Computed values

RPBE run on C2H4 on Ir(111) precovered with 0.25 ML O in fcc sites, (2×2) cell, coverage 0.98 per nm², intact finished: shortest C-Ir bond length between adsorbate and surface = 2.21 Å